| Compound | System | Method | Remark | Result |
|---|---|---|---|---|
| slab model of the tetragonal ZrO2 (110) surface (P42/nmc, free-standing, 8 cation layers) | indexed on a 3.6 × 3.6 × 5.2 Å cell, with 2 × (O replaced by 2 F) on each face per 26 Å² cell | LDA on r2SCAN+rVV10 geometries | not checked against measurements; the bare film is only metastable; it may have no barrier to the lower form; only metastable | ΔE per O → 2 F exchange vs. the bare slab (HF in, H2O out, negative if favorable) -2.869 eV |
| freestanding (011)-oriented Hf0.5Zr0.5O2 thin film 12 cation layers thick, cut from the ferroelectric orthorhombic Pca2_1 phase | polar axis c, Hf and Zr in alternate planes, 1×2 cell, with 1 × (O²⁻ added on the positive face and O²⁻ taken off on the negative face) per 75 Å² cell | one-shot HSE06 on r2SCAN+rVV10 orbitals and geometries | not checked against measurements; the bare film is only metastable | reaction energy ΔEr for placing charges on the bare slab's two surfaces (per pair, exothermic if negative) -3.017 eV; IE shift vs. bare film (from bulk Ev, avg. of both faces) -0.13 eV |
| freestanding (011)-oriented HfO2 thin film 8 cation layers thick, cut from the ferroelectric orthorhombic Pca2_1 phase | polar axis c, with 1 HCl taken up on each face per 37 Å² cell | r2SCAN on r2SCAN+rVV10 geometries | not checked against measurements; includes the effect of the field from its faces' net charge; the bare film is only metastable; it may have no barrier to the lower form; only metastable | adsorption energy per HCl relative to the bare film (negative if favorable) -2.382 eV |